First-principles data

- Ta6PtAl(321) surface (Pm-3): r²SCAN E_surf 2.67 J m⁻²
- CsRbCdSnTe4(001) surface (Fdd2): r2SCAN+rVV10 E_surf 0.18 J m⁻²
- Li2Sn2S3(110) surface (C2/m): r2SCAN+rVV10 E_surf 0.34 J m⁻²
- MnBeB3(110) surface (P21/m), ISPIN = 1: r²SCAN E_surf 2.23 J m⁻²
- Ca2CrRe2O12(111) surface (Pba2), ISPIN = 1: r²SCAN (remark: perhaps lowered by a distortion) E_surf 0.34 J m⁻²
- ordered Cs2CdGe0.5Si0.5Te4(101) surface (Pca21): r2SCAN+rVV10 E_surf 0.33 J m⁻²
- Sc4Ga4Ti7GeNb4Sb4O48(010) surface (Cm): r²SCAN E_surf 1.09 J m⁻²
- La3Cu3Bi2Sb2(310) surface (I213): r²SCAN E_surf 0.97 J m⁻²
- ScNiZn(001) surface (Cmcm), ISPIN = 1: r²SCAN E_surf 1.66 J m⁻²
- Na4AgAlTe4 (Pbca), (101) surface: r2SCAN+rVV10 E_surf 0.37 J m⁻²
- LiIn3GaP3TeS(001) surface (P2): r2SCAN+rVV10 (remark: may be polar) E_surf 0.93 J m⁻²
- ordered BiBr2.5Cl0.5(22-1) surface (Pm): r2SCAN+rVV10 (remark: perhaps lowered by a distortion) E_surf 0.25 J m⁻²
- MgSnN2 (Pna21), (110) surface: r²SCAN E_surf 1.77 J m⁻²
- MoSi2(011) surface (Cccm): r²SCAN E_surf 2.21 J m⁻²
- HfBeGa2(100) surface (P4/mmm): PBEsol E_surf 1.67 J m⁻²
- HfTaZnGa4Ge (P2), (100) surface: r²SCAN E_surf 1.36 J m⁻²